At the HSE06 level, a defect pair of a C interstitial and a Ti-on-Si substitution in 4H-silicon carbide (ground-state configuration in each charge state) (remark: not checked against measurements) shows a relaxation volume (charge 0) of 15.1 Å³, a slope of the formation energy with tensile biaxial strain in the (001) plane (charge 0) of -540 meV/%, a slope of the formation energy with tensile strain under uniaxial stress along [100] (charge 0, minimum over orientations) of -261 meV/% and a slope of the formation energy with tensile strain under uniaxial stress along [100] (charge 0, maximum over orientations) of -118 meV/%.
According to r2SCAN, a defect pair of a F interstitial defect and a Be-on-Ga substitution in wurtzite gallium nitride (ground-state configuration in each charge state) (remark: the pair may not be bound; not checked against measurements) has a relaxation volume (charge -2, Fermi level at the valence band top) of 5.5 Å³, a relaxation volume (charge -2, Fermi level at the conduction band bottom) of -5.9 Å³, a slope of the formation energy with tensile biaxial strain in the (001) plane (charge -2, Fermi level at the valence band top) of 81 meV/%, a slope of the formation energy with tensile strain under uniaxial stress along [100] (charge -2, Fermi level at the valence band top, minimum over orientations) of 16 meV/% and a slope of the formation energy with tensile strain under uniaxial stress along [100] (charge -2, Fermi level at the valence band top, maximum over orientations) of 33 meV/%.
At the HSE06 level, a defect pair of a Nb-on-Hf substitution and a F-on-O substitution in monoclinic hafnium oxide (ground-state configuration in each charge state) (remark: the pair may not be bound; not checked against measurements) shows a relaxation volume (charge +2, Fermi level at the valence band top) of -2.7 Å³, a relaxation volume (charge +2, Fermi level at the conduction band bottom) of -2.5 Å³, a slope of the formation energy with tensile biaxial strain in the (001) plane (charge +2, Fermi level at the valence band top) of 122 meV/% and a slope of the formation energy with tensile strain under uniaxial stress along [100] (charge +2, Fermi level at the valence band top) of 91 meV/%.